Computed values

DFT-PBEsol predicts that Sc2 Se1 Si1 (R-3m, rhombohedral) has a density of states within about 0.2 eV of the Fermi level of 0.281 states/eV per atom and a mean Fermi velocity of 4.802 10⁵ m/s.
DFT-r2SCAN predicts that a slab model of the (10-10) surface of As1 Pd1 Rh1 (~11 Å thick, indexed on the ordered crystal's axes, outermost Pd replaced by Ni) has a density of states within about 0.2 eV of the Fermi level of 0.385 states/eV per atom.
DFT-PBEsol gives Mo1 Ni1 Ti4(110) surface (P4/mmm, tetragonal) (film thickness 4.4 Å) a density of states within about 0.2 eV of the Fermi level of 1.365 states/eV per atom.
DFT-r2SCAN predicts that As2 Hf1 S2 Zr1 (Imm2, orthorhombic) has a density of states within about 0.2 eV of the Fermi level of 0.172 states/eV per atom.
mBEEF predicts that the (010) surface of NbCoP (Pnma) (3.6 Å film) has a density of states within about 0.2 eV of the Fermi level of 0.613 states/eV per atom.
rev-vdW-DF2 gives a 2D form of Ir1 Pt2 S6 (C2/m, monoclinic) (1L) a density of states within about 0.2 eV of the Fermi level of 0.660 states/eV per atom.
DFT-PBEsol gives Mg1 Ni5(010) surface (Cmmm, orthorhombic) (film thickness 10.7 Å) a density of states within about 0.2 eV of the Fermi level of 1.380 states/eV per atom, a spin polarisation near the Fermi level of -69.44 % and a largest spin moment on one atom of 0.576 μB.
DFT (LDA) gives Au2 Hf1 Pd1(001) surface (Pmmn, orthorhombic) (film thickness 10.0 Å) a density of states within about 0.2 eV of the Fermi level of 0.548 states/eV per atom.
rev-vdW-DF2 predicts that a slab model of the (110) surface of Ir2 Ti3 W1 (around 9 Å thick, {110} surface in the parent cubic setting) has a density of states within about 0.2 eV of the Fermi level of 0.905 states/eV per atom.
GAM gives Ag2 Ga2 Zn3(001) surface (C2/m, monoclinic) (film thickness 6.5 Å) a density of states within about 0.2 eV of the Fermi level of 0.305 states/eV per atom.
DFT-PBEsol gives a slab model of the (010) surface of Ir1 Ni1 O4 (t_film ≈ 12 Å, surface ∥ parent {110}_tet) a density of states within about 0.2 eV of the Fermi level of 0.639 states/eV per atom, a spin polarisation near the Fermi level of -6.46 % and a largest spin moment on one atom of 0.911 μB.
DFT-HSE06 gives the (100) surface of PdZn3 (I4/mmm) (5.7 Å film) a density of states within about 0.2 eV of the Fermi level of 0.279 states/eV per atom.
vdW-DF2 gives In1 Pt2 Sr2(010) surface (C2/c, monoclinic) (film thickness 8.9 Å) a density of states within about 0.2 eV of the Fermi level of 0.446 states/eV per atom.
HSEsol gives a slab model of the (110) surface of C3 Hf4 N1 (roughly 11 Å in thickness, a {100} face of the cubic parent, outermost carbon substituted with oxygen) a density of states within about 0.2 eV of the Fermi level of 0.346 states/eV per atom.
DFT-PBEsol gives Hf1 N4 Ti2 Zr1 (R-3m, rhombohedral) a density of states within about 0.2 eV of the Fermi level of 0.380 states/eV per atom.
DFT-PBEsol gives a slab model of the (001) surface of Au6 Cu5 In1 (roughly 13 Å in thickness, a {110} face of the cubic parent, outermost gold substituted with platinum) a density of states within about 0.2 eV of the Fermi level of 0.355 states/eV per atom.
DFT-r2SCAN gives hcp Ru(10-11) surface (P6_3/mmc, hexagonal) (film thickness 10.2 Å) a density of states within about 0.2 eV of the Fermi level of 1.021 states/eV per atom.
DFT-r2SCAN gives In1 Mg2 Y3 (P4/mmm, tetragonal) a density of states within about 0.2 eV of the Fermi level of 0.883 states/eV per atom.
DFT (LDA) gives a 2D form of Ni1 S1 Te1 (P3m1, trigonal) (1L) a density of states within about 0.2 eV of the Fermi level of 0.650 states/eV per atom.
r2SCAN+SOC gives Bi1 Pd2(110) surface (Cmc2_1, orthorhombic) (film thickness 10.1 Å) a density of states within about 0.2 eV of the Fermi level of 0.510 states/eV per atom.
DFT-PBEsol gives the (101) surface of Hf5Ru4Co (P4/mmm) (12.5 Å film) a density of states within about 0.2 eV of the Fermi level of 0.535 states/eV per atom.
HSEsol predicts that C3 Nb3 Ti1 (R3m, rhombohedral) has a density of states within about 0.2 eV of the Fermi level of 0.472 states/eV per atom.
DFT-r2SCAN predicts that the (10-10) surface of Fe3Al (P63/mmc) (8.8 Å film) has a density of states within about 0.2 eV of the Fermi level of 0.577 states/eV per atom, a spin polarisation near the Fermi level of -39.45 % and a largest spin moment on one atom of 2.893 μB.
DFT (LDA) gives Al2 Ca1 Zn2(100) surface (I4/mmm, tetragonal) (film thickness 8.2 Å) (remark: doubtful) a density of states within about 0.2 eV of the Fermi level of 0.464 states/eV per atom.